First-principles data

| Crystal | Symmetry | System | Functional | Remark | Result |
|---|---|---|---|---|---|
| wurtzite CdS | P63mc | Cu on Cd's site | r2SCAN+rVV10 with HSE06 band edges + a polaron self-interaction correction | such peaks were too low in GaN; this method missed its lab check on levels | free-to-bound emission peak (radiative electron capture, initial q = 0) 0.61 eV |
| Al atom inserted into amorphous HfO2 | - | E_F at midgap | DFT-r2SCAN | not checked against measurements; a learned potential made the glass | stable charge state q 3 e |
| CH3CCH adsorbed on the (110) facet of tetragonal-phase MoSi2 terminated by molybdenum and silicon | - | - | optB88-vdW//rev-vdW-DF2 | the same calculation in rev-vdW-DF2 missed its lab check | E_ads (negative if bound) -2.89 eV; formation energy ΔE_f with respect to gaseous CH4 and H2 1.88 eV |
| the reaction CH3C(CH)CH* → CH3C(C)CH* + H* on Si-terminated Mo3Si(110) | - | - | optB88-vdW//rev-vdW-DF2 | the same calculation in rev-vdW-DF2 missed its lab check | activation energy from the adsorbed reactant 0.79 eV |
| IrCp(CO)2 adsorbed on Si-terminated IrSi(011) (axes b < a < c) | - | - | r2SCAN+rVV10//rev-vdW-DF2 | the same calculation in rev-vdW-DF2 missed its lab check | E_ads (negative if bound) -2.74 eV; formation energy referenced to solid Ir and gas-phase CH4, H2O and H2 8.88 eV |
| Mg at the (10-11)[1-210] symmetric tilt grain boundary of hcp Ru | - | most open Ru substitutional site, solute coverage 1/0.66 nm⁻² | DFT-r2SCAN | this method missed its lab check | segregation energy from substitutional solution in bulk ruthenium (negative when the solute is bound) -0.31 eV |
| wurtzite GaN | P63mc | P on N's site next to interstitial F, charge 0, spin 1/2, about Cs symmetry, nucleus: Ga with 3 N at 1.92 to 1.95 Å, 1 F at 2.11 Å and 1 P at 2.35 Å, 2.35 Å from the atom with the most spin | DFT-HSE06 | this charge is never the stable one; the isotropic part lacks core polarization | smallest-magnitude principal value of the ⁶⁹Ga hyperfine tensor 0.71 MHz; ⁶⁹Ga principal hyperfine coupling constant (second largest in magnitude) -2.17 MHz; largest-magnitude principal value of the ⁶⁹Ga hyperfine tensor 63.7 MHz |
| fluorinated m-ZrO2(001) with 7.5 bridging F/nm² | - | surface O atom (bonded to 3 Zr; 1.8 Å below the surface's top heavy atom; one of 4 alike) | r2SCAN ΔSCF on r2SCAN+rVV10 geometries | its lab check passed, but had no case like this | O 1s XPS binding energy on the vacuum scale with single-line experimental calibration 536.08 eV; O 1s BE shift from the substrate signal -0.04 eV; initial-state component of the O 1s binding energy shift with respect to the substrate line -0.24 eV; ΔBE_final(O 1s) vs. substrate peak 0.20 eV |
| wurtzite GaN with Be on 18.8% of the cation sites and compensating vacancies on 6.25% of the N sites | - | stress-free, one quasi-random Ga39Be9N45 cell, uniform polarization reversal through the layered hexagonal structure | r2SCAN+rVV10 | - | volume per cation site (TS) 21.10 Å^3; c/a (TS) 1.390; calculated bandgap energy (at the transition state) 1.35 eV |
| bcc Mo(110) roughened by 0.5 monolayer of its own atoms on random lattice sites and then with 3.6 Cl atoms per nm², deposited at random and annealed | - | mean over 2 configurations, 112 Å² surface unit cell | DFT-r2SCAN | - | average interfacial Mo-Cl bond length (added atoms to substrate) 2.50 Å |
| Ni(acac)2 adsorbed on Al/Ni-terminated NiAl(110) precovered with 12.2 Al per nm² | - | 1.64 nm² cell, acac: acetylacetonate | rev-vdW-DF2 | this method missed its lab check on clean surfaces; an adsorbed state may be short-lived | E_ads (negative if bound) -3.26 eV |
| two-step rhodium thermal ALD on a Rh(111) substrate with a Rh(hfacac)(CO)2–O2 pulse sequence | - | doses: 10 Pa for 2 s then 100 Pa for 10 s, with 5 s purges, hfac: hexafluoroacetylacetonate | a mean-field microkinetic model on RPBE//rev-vdW-DF2 (worse than guessing on published processes) | this model missed its lab check; the model has no sink for the precursor's carbon, so any that stays limits growth; no growth of Rh, with solid C favoured; that may be false, as this functional puts deposition too far uphill | net Rh loading per cycle at T = 100 °C 0.00 atoms/nm² |